Relaxed structures from a DFT study of Co substituting for Cu at the coincidence interface of Al-terminated θ-CuAl2(001) with Ta-terminated WC-type TaN(0001)

They can include metastable forms and reference structures, such as a clean host or a free molecule. Learned potentials proposed many of the starting structures, and made any amorphous part.

A periodic cell (Al62CoCu30N45Ta60), relaxed in r2SCAN with the first 48 atoms held:
198
Lattice="6.0007 6.0007 0 -12.0015 6.0007 0 -0.9272 -0.064 23.9931" pbc="T T T"
Cu -1.676 2.666 0.045
Cu 0.016 4.354 0.049
Al -8.408 5.082 0.227
Al -3.831 6.52 0.214
Al -1 6.489 0.239
Al 1.745 6.916 0.224
Al -7.107 9.763 0.186
Al -3.812 3.678 0.258
Al -6.543 7.135 0.324
Al -4.467 9.224 0.326
Al 0.644 2.031 0.43
Al 2.367 4.183 0.426
Al 4.484 6.301 0.42
Al -0.233 8.9 1.346
N -9.531 5.256 20.32
N -7.523 7.259 20.347
N -5.535 9.249 20.348
N -1.137 2.862 20.418
N -3.934 3.651 20.368
N -6.737 4.447 20.389
N 0.883 4.844 20.41
N -1.928 5.659 20.368
N -12.331 6.046 20.366
N -4.745 6.469 20.356
N 2.879 6.842 20.411
N 0.071 7.654 20.395
N -10.321 8.055 20.365
N -2.721 8.462 20.39
N -8.333 10.058 20.376
Ta -4.314 2.047 21.843
Ta -5.137 4.861 21.806
Ta -7.973 5.676 21.791
Ta -0.339 6.023 21.839
Ta -10.721 6.429 21.774
Ta -3.154 6.846 21.805
Ta -8.712 8.436 21.81
Ta -3.969 9.682 21.793
Ta -6.727 10.421 21.815
Ta -1.525 1.22 21.89
Ta 0.488 3.234 21.888
Ta -2.366 4.076 21.852
Ta 2.478 5.23 21.939
Ta -5.948 7.657 21.87
Ta -1.124 8.832 21.93
Cu -6.841 4.748 23.86
Cu -3.059 8.53 23.858
Cu -11.805 5.641 23.961
Cu -9.945 7.494 23.956
Cu -5.789 10.905 1.937
Cu -2.858 2.047 1.965
Cu 0.609 5.533 2.018
Cu -8.237 8.481 1.953
Cu -5.375 5.377 2.059
Cu -2.599 8.146 2.104
Al -1.352 4.027 2.416
Al -9.694 6.39 2.525
Al -0.584 1.235 2.969
Al 1.456 3.278 3.042
Al -4.577 3.25 3.345
Al 4.297 4.417 3.289
Al -7.71 4.459 3.263
Al -3.292 6.107 3.3
Al -6.449 7.336 3.28
Al -4.495 9.278 3.299
Al 2.473 6.242 3.404
Al -0.507 7.306 3.426
Cu -2.436 2.388 4.313
Cu -8.587 8.188 4.287
Cu -5.496 11.367 4.266
Cu 0.397 5.219 4.428
Cu -5.545 5.323 4.433
Cu -2.52 8.299 4.507
Al -3.425 4.401 5.439
Al -6.575 9.317 5.418
Al 4.443 6.363 5.54
Al -10.637 7.384 5.461
Al -6.483 3.275 5.589
Al 2.493 4.328 5.573
Al -7.636 6.164 5.639
Al 1.415 7.345 5.619
Al -4.602 7.435 5.564
Al -1.559 6.272 5.749
Al -3.557 10.278 5.746
Al -0.457 3.341 5.864
Cu -2.555 2.427 6.717
Cu -8.598 8.262 6.687
Cu -5.585 11.429 6.679
Cu -5.358 5.346 6.8
Cu 0.539 5.362 6.912
Cu -2.448 8.315 6.993
Cu -5.272 9.039 7.45
Al 2.614 6.271 7.929
Al -7.596 10.26 7.897
Al -5.046 2.71 7.993
Al -7.361 4.376 7.981
Al -2.941 4.668 8.031
Al -9.5 6.245 7.957
Al -0.549 1.395 8.143
Al 1.496 3.378 8.058
Al -6.713 7.119 8.152
Al -0.949 6.613 8.427
Al -3.974 7.17 8.483
Co -0.727 3.944 8.677
Cu -3.482 9.725 8.931
Cu -2.735 2.371 9.023
Cu -5.506 11.129 8.997
Cu -5.23 5.005 9.14
Cu -8.632 8.296 9.116
Al 0.743 4.769 10.694
Al 1.642 2.039 10.823
Al -1.162 2.848 10.826
Al -3.956 3.606 10.835
Al 3.662 4.057 10.791
Al -6.889 4.408 10.819
Al -9.592 5.301 10.841
Al -1.869 5.533 10.767
Al 2.781 6.848 10.826
Al -0.012 7.631 10.835
Al -5.482 9.277 10.766
Al -0.392 0.118 10.926
Al -4.745 6.501 10.932
Al -7.474 7.193 10.87
Al -2.715 8.357 10.851
Ta -1.55 1.242 13.125
Ta -4.355 2.037 13.115
Ta 0.474 3.23 13.098
Ta -2.338 4.042 13.111
Ta -5.138 4.835 13.14
Ta 2.459 5.232 13.081
Ta -7.929 5.639 13.1
Ta -0.329 6.024 13.117
Ta -10.722 6.437 13.126
Ta -3.118 6.826 13.126
Ta -5.929 7.656 13.107
Ta -8.729 8.442 13.14
Ta -1.131 8.833 13.12
Ta -3.924 9.636 13.136
Ta -6.731 10.437 13.114
N -1.142 2.848 14.584
N -3.948 3.646 14.587
N -6.743 4.449 14.588
N 0.866 4.843 14.576
N -9.536 5.25 14.583
N -1.931 5.647 14.592
N -12.345 6.052 14.582
N -4.739 6.451 14.587
N 2.852 6.843 14.581
N -7.534 7.252 14.582
N 0.055 7.646 14.591
N -10.338 8.054 14.588
N -2.733 8.444 14.588
N -5.538 9.257 14.586
N -8.347 10.057 14.58
Ta -1.537 1.247 16.03
Ta -4.336 2.043 16.031
Ta 0.465 3.247 16.026
Ta -2.334 4.043 16.028
Ta -5.133 4.844 16.027
Ta 2.465 5.247 16.026
Ta -7.932 5.647 16.019
Ta -0.332 6.043 16.031
Ta -10.737 6.45 16.021
Ta -3.13 6.844 16.027
Ta -5.932 7.648 16.021
Ta -8.734 8.45 16.022
Ta -1.132 8.843 16.032
Ta -3.932 9.647 16.021
Ta -6.737 10.451 16.02
N -1.135 2.85 17.491
N -3.934 3.646 17.485
N -6.734 4.446 17.48
N 0.867 4.848 17.491
N -9.535 5.251 17.465
N -1.932 5.648 17.485
N -12.342 6.054 17.476
N -4.735 6.451 17.477
N 2.865 6.848 17.492
N -7.533 7.252 17.469
N 0.067 7.648 17.49
N -10.339 8.057 17.475
N -2.729 8.449 17.48
N -5.536 9.252 17.47
N -8.34 10.056 17.478
Ta -4.331 2.045 18.946
Ta -2.33 4.047 18.942
Ta -5.131 4.847 18.93
Ta -7.928 5.647 18.915
Ta -0.327 6.048 18.946
Ta -10.733 6.453 18.912
Ta -3.128 6.85 18.93
Ta -5.93 7.65 18.923
Ta -8.731 8.453 18.923
Ta -3.927 9.648 18.916
Ta -6.733 10.451 18.924
Ta -1.532 1.251 18.953
Ta 0.468 3.25 18.952
Ta 2.47 5.249 18.955
Ta -1.128 8.848 18.952

A periodic cell (Al62CoCu30N45Ta60), relaxed in r2SCAN with the first 48 atoms held:
198
Lattice="6.0007 6.0007 0 -12.0015 6.0007 0 -0.9272 -0.064 23.9931" pbc="T T T"
Cu -1.676 2.666 0.045
Cu 0.016 4.354 0.049
Al -8.408 5.082 0.227
Al -3.831 6.52 0.214
Al -1 6.489 0.239
Al 1.745 6.916 0.224
Al -7.107 9.763 0.186
Al -3.812 3.678 0.258
Al -6.543 7.135 0.324
Al -4.467 9.224 0.326
Al 0.644 2.031 0.43
Al 2.367 4.183 0.426
Al 4.484 6.301 0.42
Al -0.233 8.9 1.346
N -9.531 5.256 20.32
N -7.523 7.259 20.347
N -5.535 9.249 20.348
N -1.137 2.862 20.418
N -3.934 3.651 20.368
N -6.737 4.447 20.389
N 0.883 4.844 20.41
N -1.928 5.659 20.368
N -12.331 6.046 20.366
N -4.745 6.469 20.356
N 2.879 6.842 20.411
N 0.071 7.654 20.395
N -10.321 8.055 20.365
N -2.721 8.462 20.39
N -8.333 10.058 20.376
Ta -4.314 2.047 21.843
Ta -5.137 4.861 21.806
Ta -7.973 5.676 21.791
Ta -0.339 6.023 21.839
Ta -10.721 6.429 21.774
Ta -3.154 6.846 21.805
Ta -8.712 8.436 21.81
Ta -3.969 9.682 21.793
Ta -6.727 10.421 21.815
Ta -1.525 1.22 21.89
Ta 0.488 3.234 21.888
Ta -2.366 4.076 21.852
Ta 2.478 5.23 21.939
Ta -5.948 7.657 21.87
Ta -1.124 8.832 21.93
Cu -6.841 4.748 23.86
Cu -3.059 8.53 23.858
Cu -11.805 5.641 23.961
Cu -9.945 7.494 23.956
Cu -2.842 2.041 1.957
Cu 0.634 5.522 2.017
Cu -8.216 8.486 1.96
Cu -5.745 10.905 1.95
Cu -5.331 5.374 2.055
Cu -2.57 8.132 2.108
Al -1.313 4.008 2.431
Al -9.645 6.4 2.543
Al -0.538 1.231 2.978
Al 1.499 3.274 3.08
Al -4.541 3.259 3.331
Al -7.658 4.467 3.267
Al -3.25 6.103 3.311
Al -6.388 7.356 3.271
Al -4.442 9.287 3.321
Al -7.64 10.425 3.299
Al 2.519 6.235 3.39
Al -0.467 7.309 3.424
Cu -2.395 2.38 4.297
Cu -8.482 8.236 4.31
Cu -5.42 11.385 4.291
Cu -5.49 5.338 4.431
Cu 0.461 5.254 4.434
Cu -2.465 8.307 4.509
Al -3.369 4.391 5.435
Al -10.484 7.374 5.476
Al -6.485 9.394 5.464
Al -6.407 3.28 5.578
Al 2.583 4.377 5.558
Al -7.554 6.201 5.648
Al 4.54 6.362 5.55
Al 1.49 7.353 5.61
Al -4.546 7.457 5.584
Al -0.349 3.276 5.688
Al -1.515 6.268 5.746
Al -3.471 10.296 5.767
Cu -2.451 2.426 6.699
Cu -8.432 8.351 6.705
Cu -5.447 11.444 6.737
Cu -5.282 5.36 6.798
Cu 0.584 5.35 6.91
Cu -2.386 8.334 6.977
Cu -5.213 9.073 7.509
Al 2.7 6.241 7.906
Al -4.973 2.718 7.976
Al 1.654 3.391 7.968
Al -7.28 4.386 7.951
Al -2.946 4.691 8.023
Al -9.358 6.337 7.964
Al -0.462 1.34 8.134
Al -6.616 7.121 8.184
Al -7.256 10.431 8.235
Al -0.947 6.684 8.412
Al -3.886 7.19 8.497
Cu -0.658 3.927 8.606
Cu -3.397 9.765 8.879
Cu -2.678 2.375 9.001
Cu -5.186 5.026 9.147
Cu -8.489 8.404 9.112
Co -11.206 5.545 9.15
Al -10.434 7.874 10.61
Al -5.535 9.454 10.666
Al -3.934 3.611 10.816
Al -6.864 4.404 10.801
Al 0.776 4.786 10.766
Al -9.509 5.226 10.849
Al -1.93 5.638 10.807
Al 2.755 6.863 10.812
Al -0.014 7.634 10.83
Al -0.541 0.045 10.901
Al -1.197 2.852 10.857
Al 3.574 4.033 10.854
Al -4.762 6.565 10.926
Al -7.464 7.208 10.874
Al -2.747 8.409 10.868
Ta -1.563 1.236 13.125
Ta -4.359 2.036 13.11
Ta 0.458 3.208 13.078
Ta -2.345 4.045 13.11
Ta -5.144 4.841 13.129
Ta 2.442 5.228 13.096
Ta -7.936 5.636 13.094
Ta -0.34 6.022 13.127
Ta -10.748 6.425 13.122
Ta -3.129 6.834 13.132
Ta -5.941 7.665 13.099
Ta -8.764 8.417 13.12
Ta -1.136 8.833 13.119
Ta -3.942 9.628 13.138
Ta -6.756 10.419 13.124
N -1.149 2.844 14.58
N -3.953 3.647 14.583
N -6.748 4.446 14.585
N 0.854 4.833 14.573
N -9.549 5.246 14.576
N -1.941 5.646 14.595
N -12.358 6.043 14.579
N -4.748 6.45 14.584
N 2.841 6.841 14.586
N -7.547 7.249 14.573
N 0.048 7.642 14.589
N -10.357 8.038 14.583
N -2.738 8.445 14.591
N -5.552 9.254 14.591
N -8.367 10.042 14.577
Ta -1.546 1.242 16.03
Ta -4.342 2.041 16.03
Ta 0.456 3.241 16.023
Ta -2.34 4.041 16.028
Ta -5.139 4.843 16.024
Ta 2.455 5.241 16.028
Ta -7.94 5.644 16.015
Ta -0.339 6.04 16.032
Ta -10.746 6.443 16.016
Ta -3.137 6.843 16.029
Ta -5.941 7.644 16.018
Ta -8.745 8.443 16.017
Ta -1.137 8.842 16.031
Ta -3.939 9.644 16.02
Ta -6.748 10.445 16.02
N -1.141 2.847 17.489
N -3.939 3.645 17.484
N -6.739 4.445 17.478
N 0.861 4.845 17.491
N -9.54 5.248 17.463
N -1.936 5.646 17.485
N -12.348 6.051 17.474
N -4.74 6.45 17.476
N 2.859 6.846 17.491
N -7.54 7.249 17.466
N 0.062 7.647 17.49
N -10.346 8.053 17.472
N -2.734 8.448 17.48
N -5.542 9.249 17.469
N -8.347 10.052 17.477
Ta -4.333 2.044 18.946
Ta -2.332 4.047 18.941
Ta -5.134 4.846 18.929
Ta -7.931 5.646 18.913
Ta -0.329 6.047 18.946
Ta -10.737 6.451 18.911
Ta -3.13 6.849 18.93
Ta -5.933 7.649 18.922
Ta -8.734 8.451 18.922
Ta -3.93 9.647 18.915
Ta -6.736 10.449 18.923
Ta -1.535 1.249 18.953
Ta 0.465 3.248 18.952
Ta 2.467 5.248 18.955
Ta -1.131 8.847 18.952

A slab (Al62CoCu30N45Ta60), relaxed in r2SCAN with the first 48 atoms held:
198
Lattice="6.0007 6.0007 0 -12.0015 6.0007 0 0 0 35.52" pbc="T T F"
N 1.68 2.054 13.746
N -9.531 5.256 13.701
N -1.928 5.659 13.749
N 5.671 6.046 13.747
N -4.745 6.469 13.737
N -7.523 7.259 13.728
N -5.535 9.249 13.729
N -1.137 2.862 13.8
N -3.934 3.651 13.75
N 3.668 4.057 13.757
N -6.737 4.447 13.77
N 0.883 4.844 13.791
N 2.879 6.842 13.792
N 0.071 7.654 13.776
N -2.721 8.462 13.771
Ta -2.366 4.076 15.233
Ta -5.137 4.861 15.187
Ta -7.973 5.676 15.172
Ta -0.339 6.023 15.22
Ta -10.721 6.429 15.155
Ta -3.154 6.846 15.186
Ta 1.687 8.048 15.224
Ta -8.712 8.436 15.191
Ta -3.969 9.682 15.174
Ta -6.727 10.421 15.196
Ta -1.525 1.22 15.271
Ta 0.488 3.234 15.269
Ta 2.478 5.23 15.32
Ta -5.948 7.657 15.251
Ta -1.124 8.832 15.311
Cu -6.841 4.748 17.242
Cu -3.059 8.53 17.239
Cu -9.945 7.494 17.337
Cu -5.804 11.642 17.342
Cu -2.603 2.602 17.419
Cu -0.912 4.29 17.423
Al -4.739 3.614 17.632
Al -9.335 5.018 17.601
Al -1.927 6.425 17.613
Al -4.758 6.456 17.589
Al 0.818 6.852 17.598
Al -8.035 9.699 17.561
Al -7.471 7.071 17.698
Al -5.394 9.16 17.7
Al -0.283 1.967 17.804
Al 1.44 4.119 17.8
Al 3.557 6.237 17.795
Al -1.16 8.836 18.72
Ta -1.534 1.257 6.514
Ta 0.467 3.257 6.513
Ta -2.331 4.054 6.514
Ta -5.13 4.853 6.507
Ta 2.467 5.257 6.514
Ta -7.932 5.655 6.5
Ta -0.33 6.055 6.515
Ta -10.735 6.457 6.503
Ta -3.13 6.854 6.507
Ta -5.932 7.655 6.5
Ta 1.669 8.055 6.515
Ta -8.734 8.458 6.504
Ta -1.129 8.854 6.508
Ta -3.931 9.655 6.5
Ta -6.734 10.458 6.504
N 1.665 2.059 7.98
N -1.133 2.856 7.989
N -3.932 3.654 7.987
N 3.665 4.059 7.981
N -6.732 4.454 7.979
N 0.868 4.856 7.99
N -9.534 5.257 7.973
N -1.931 5.655 7.987
N 5.665 6.059 7.98
N -4.732 6.455 7.978
N 2.868 6.856 7.99
N -7.534 7.257 7.973
N 0.069 7.655 7.988
N -2.731 8.455 7.979
N -5.534 9.258 7.973
Ta -1.528 1.251 9.416
Ta 0.472 3.252 9.415
Ta -2.326 4.05 9.414
Ta -5.126 4.849 9.405
Ta 2.473 5.251 9.417
Ta -7.927 5.65 9.396
Ta -0.326 6.05 9.416
Ta -10.729 6.452 9.399
Ta -3.126 6.85 9.405
Ta -5.927 7.65 9.397
Ta 1.674 8.05 9.416
Ta -8.729 8.452 9.401
Ta -1.125 8.849 9.409
Ta -3.927 9.65 9.396
Ta -6.729 10.452 9.401
N -9.531 5.253 10.846
N 1.668 2.058 10.859
N -1.13 2.853 10.879
N -3.93 3.651 10.87
N 3.667 4.057 10.863
N -6.73 4.449 10.861
N 0.871 4.853 10.88
N -1.928 5.653 10.87
N 5.666 6.056 10.86
N -4.731 6.454 10.858
N 2.871 6.853 10.88
N -7.53 7.255 10.851
N 0.07 7.653 10.875
N -2.726 8.454 10.862
N -5.531 9.254 10.851
Ta -1.529 1.252 12.337
Ta 0.471 3.251 12.337
Ta -2.327 4.05 12.325
Ta -5.129 4.849 12.31
Ta 2.473 5.251 12.34
Ta -7.926 5.649 12.295
Ta -0.324 6.051 12.329
Ta -10.73 6.453 12.293
Ta -3.126 6.852 12.31
Ta -5.928 7.652 12.303
Ta 1.673 8.048 12.329
Ta -8.728 8.453 12.305
Ta -1.126 8.85 12.333
Ta -3.925 9.65 12.295
Ta -6.73 10.452 12.306
Cu -3.78 1.977 19.348
Cu -9.133 8.397 19.31
Cu -6.727 10.843 19.299
Cu -0.328 5.447 19.375
Cu -6.324 5.25 19.452
Cu -3.551 8.01 19.462
Al -2.3 3.958 19.856
Al -10.62 6.301 19.882
Al -1.505 1.164 20.369
Al 0.523 3.182 20.39
Al -5.46 9.159 20.634
Al -2.684 10.334 20.633
Al -5.533 3.132 20.731
Al 3.383 4.313 20.666
Al -4.254 5.962 20.675
Al 1.528 6.137 20.748
Al -7.378 7.195 20.652
Al -1.472 7.208 20.772
Cu -9.507 8.089 21.615
Cu -6.42 11.236 21.62
Cu -3.459 2.213 21.721
Cu -0.541 5.143 21.766
Cu -6.504 5.163 21.833
Cu -3.511 8.162 21.859
Al 0.426 1.281 22.734
Al -7.429 9.167 22.8
Al -1.458 3.168 22.947
Al -4.399 4.245 22.866
Al 1.537 4.193 22.869
Al -8.565 6.059 22.949
Al 3.484 6.178 22.874
Al -2.54 6.125 23.025
Al -5.563 7.224 23.006
Al 0.444 7.191 23.037
Al -1.507 9.102 23.008
Al -4.496 10.167 23.072
Cu -9.454 8.179 23.997
Cu -6.522 11.261 24.041
Cu -3.528 2.255 24.125
Cu -6.401 5.088 24.227
Cu -0.455 5.17 24.267
Cu -3.577 8.162 24.353
Cu -6.007 8.974 24.892
Al -10.518 6.303 25.078
Al -1.442 1.22 25.211
Al 0.652 3.095 25.195
Al 3.555 4.094 25.234
Al 1.67 6.025 25.326
Al -7.645 7.043 25.333
Al -2.569 10.271 25.303
Al -4.214 4.461 25.534
Al -0.117 8.535 25.473
Cu -1.888 3.648 25.581
Al -2.176 6.545 25.626
Al -4.991 7.029 26.166
Cu -3.646 2.101 26.498
Cu -6.289 11.208 26.532
Cu -6.44 5.034 26.606
Co -9.439 7.972 26.652
Cu -4.444 9.391 26.807
Al -0.406 4.932 27.033
Al -7.077 9.035 27.304
Al 0.254 1.761 27.451
Al 2.083 4.076 27.517
Al -10.085 5.697 27.579
Al 3.832 6.184 27.631
Al -2.973 5.297 27.956
Al -1.16 7.393 28.001
Al -2.151 9.927 28.021
Al -5.138 3.361 28.089
Al 1.312 6.617 28.114
Al -7.805 6.69 28.101
Al -2.006 2.902 28.161
Al -3.742 7.786 28.535
Al -5.511 5.845 28.919

A slab (Al62CoCu30N45Ta60), relaxed in r2SCAN with the first 48 atoms held:
198
Lattice="6.0007 6.0007 0 -12.0015 6.0007 0 0 0 35.52" pbc="T T F"
N 1.68 2.054 13.746
N -9.531 5.256 13.701
N -1.928 5.659 13.749
N 5.671 6.046 13.747
N -4.745 6.469 13.737
N -7.523 7.259 13.728
N -5.535 9.249 13.729
N -1.137 2.862 13.8
N -3.934 3.651 13.75
N 3.668 4.057 13.757
N -6.737 4.447 13.77
N 0.883 4.844 13.791
N 2.879 6.842 13.792
N 0.071 7.654 13.776
N -2.721 8.462 13.771
Ta -2.366 4.076 15.233
Ta -5.137 4.861 15.187
Ta -7.973 5.676 15.172
Ta -0.339 6.023 15.22
Ta -10.721 6.429 15.155
Ta -3.154 6.846 15.186
Ta 1.687 8.048 15.224
Ta -8.712 8.436 15.191
Ta -3.969 9.682 15.174
Ta -6.727 10.421 15.196
Ta -1.525 1.22 15.271
Ta 0.488 3.234 15.269
Ta 2.478 5.23 15.32
Ta -5.948 7.657 15.251
Ta -1.124 8.832 15.311
Cu -6.841 4.748 17.242
Cu -3.059 8.53 17.239
Cu -9.945 7.494 17.337
Cu -5.804 11.642 17.342
Cu -2.603 2.602 17.419
Cu -0.912 4.29 17.423
Al -4.739 3.614 17.632
Al -9.335 5.018 17.601
Al -1.927 6.425 17.613
Al -4.758 6.456 17.589
Al 0.818 6.852 17.598
Al -8.035 9.699 17.561
Al -7.471 7.071 17.698
Al -5.394 9.16 17.7
Al -0.283 1.967 17.804
Al 1.44 4.119 17.8
Al 3.557 6.237 17.795
Al -1.16 8.836 18.72
Ta -1.534 1.257 6.513
Ta 0.467 3.257 6.513
Ta -2.331 4.054 6.514
Ta -5.13 4.853 6.507
Ta 2.467 5.257 6.514
Ta -7.932 5.655 6.5
Ta -0.331 6.055 6.515
Ta -10.735 6.458 6.503
Ta -3.13 6.854 6.507
Ta -5.932 7.655 6.5
Ta 1.669 8.055 6.515
Ta -8.734 8.458 6.504
Ta -1.129 8.854 6.508
Ta -3.931 9.655 6.5
Ta -6.734 10.458 6.504
N 1.665 2.059 7.98
N -1.133 2.856 7.989
N -3.932 3.654 7.987
N 3.665 4.059 7.981
N -6.732 4.454 7.979
N 0.868 4.856 7.99
N -9.534 5.257 7.973
N -1.931 5.655 7.987
N 5.665 6.059 7.98
N -4.732 6.455 7.978
N 2.868 6.856 7.99
N -7.534 7.258 7.973
N 0.069 7.655 7.988
N -2.731 8.455 7.979
N -5.534 9.258 7.973
Ta -1.528 1.251 9.416
Ta 0.472 3.252 9.415
Ta -2.326 4.05 9.414
Ta -5.126 4.849 9.405
Ta 2.473 5.251 9.417
Ta -7.927 5.65 9.396
Ta -0.326 6.05 9.416
Ta -10.729 6.452 9.399
Ta -3.126 6.85 9.405
Ta -5.927 7.65 9.397
Ta 1.674 8.05 9.416
Ta -8.729 8.452 9.401
Ta -1.125 8.849 9.409
Ta -3.926 9.65 9.396
Ta -6.729 10.452 9.401
N -9.531 5.253 10.846
N 1.668 2.058 10.859
N -1.13 2.853 10.879
N -3.93 3.651 10.87
N 3.667 4.057 10.863
N -6.73 4.449 10.861
N 0.871 4.853 10.88
N -1.928 5.653 10.87
N 5.666 6.056 10.86
N -4.731 6.454 10.858
N 2.871 6.853 10.88
N -7.53 7.255 10.851
N 0.071 7.653 10.875
N -2.726 8.454 10.861
N -5.532 9.254 10.851
Ta -1.529 1.252 12.337
Ta 0.471 3.251 12.337
Ta -2.327 4.05 12.325
Ta -5.129 4.849 12.31
Ta 2.473 5.251 12.34
Ta -7.926 5.649 12.295
Ta -0.324 6.051 12.329
Ta -10.73 6.453 12.293
Ta -3.126 6.853 12.31
Ta -5.928 7.652 12.303
Ta 1.673 8.048 12.329
Ta -8.728 8.453 12.305
Ta -1.126 8.85 12.333
Ta -3.925 9.65 12.295
Ta -6.73 10.452 12.306
Cu -3.775 1.985 19.335
Cu -9.148 8.39 19.323
Cu -6.722 10.838 19.311
Cu -0.341 5.45 19.362
Cu -6.321 5.253 19.457
Cu -3.542 7.984 19.46
Al -2.266 3.93 19.886
Al -10.61 6.282 19.887
Al -1.487 1.14 20.364
Al 0.538 3.171 20.396
Al -5.452 9.152 20.64
Al -2.663 10.316 20.627
Al -5.52 3.142 20.72
Al 3.404 4.272 20.698
Al -4.253 5.953 20.692
Al 1.565 6.096 20.672
Al -7.397 7.193 20.664
Al -1.453 7.217 20.766
Cu -9.518 8.072 21.647
Cu -6.419 11.215 21.649
Cu -3.436 2.193 21.692
Cu -0.516 5.134 21.741
Cu -6.512 5.164 21.836
Cu -3.49 8.174 21.856
Al 0.421 1.253 22.79
Al -1.456 3.17 22.916
Al -4.39 4.233 22.865
Al 1.539 4.167 22.896
Al 3.484 6.144 22.852
Al 0.484 7.173 22.896
Al -7.464 9.143 22.866
Al -8.579 6.052 22.969
Al -2.532 6.111 22.974
Al -5.556 7.239 22.978
Al -1.456 9.085 23.04
Al -4.51 10.142 23.086
Cu -3.548 2.202 24.083
Cu -9.499 8.137 24.07
Cu -6.561 11.246 24.082
Cu -6.385 5.124 24.222
Cu -0.446 5.225 24.251
Cu -3.562 8.135 24.347
Cu -5.968 8.95 24.903
Al -10.514 6.169 25.092
Al -1.51 1.261 25.236
Al 0.518 3.038 25.188
Al 1.851 5.869 25.243
Al -7.616 7.019 25.333
Al -2.507 10.224 25.304
Cu -2.084 3.774 25.442
Al 3.68 3.925 25.4
Al -4.475 4.127 25.543
Al 0.006 7.793 25.517
Al -2.34 6.431 25.626
Al -4.992 6.892 26.072
Co -3.678 1.927 26.491
Cu -6.492 5.031 26.623
Cu -6.244 11.084 26.584
Cu -9.387 7.86 26.788
Cu -4.303 9.222 26.758
Al -0.468 4.92 26.873
Al 3.704 6.019 27.445
Al -6.755 8.83 27.412
Al 0.254 1.502 27.492
Al 1.926 3.999 27.545
Al -10.026 5.493 27.643
Al -1.938 2.76 27.844
Al -3.083 5.087 27.838
Al -5.254 3.145 27.958
Al 1.229 6.533 28.026
Al -2.072 9.727 27.997
Al -7.72 6.556 28.215
Al -1.276 7.191 28.151
Al -3.863 7.604 28.55
Al -5.487 5.528 29.016
